AuSbSO2F6 (P21/c) | r2SCAN | atomic volume: 16.7 Å3/atom
cubic intermetallic LaEuMg4 (F-43m, No. 216) | r²SCAN+rVV10 | atomic volume: 28.4 Å3/atom
orthorhombic intermetallic Mn2FeAl (Imm2, No. 44) | r2SCAN | atomic volume: 12.9 Å3/atom
orthorhombic silver magnesium indium sulfide AgMg2InS4 (Pmn21, No. 31) | r2SCAN | atomic volume: 23.6 Å3/atom